At the ωB97M-V//ωB97X-D3(BJ) level, the gas-phase dissociation MoCl3(NEtMe)⁻ → MoCl2(NEtMe) + Cl⁻ (remark: not checked against measurements) shows a dissociation energy at 0 K of 2.03 eV.
At the r2SCAN level, the (Ge(La)–N(O)) defect complex in hexagonal lanthanum oxide (P-3m1) (charge +2, at a 4-fold site of O, C1 symmetry, atom: the defect's N, with 1 O, 1 Ge and 3 La as neighbours) (remark: further local modes may be missing) shows a single-atom (Einstein) wavenumber (stiffest axis, with all other atoms held) of 694 cm-1, a single-atom (Einstein) wavenumber (middle axis, with all other atoms held) of 543 cm-1 and a single-atom (Einstein) wavenumber (softest axis, with all other atoms held) of 277 cm-1.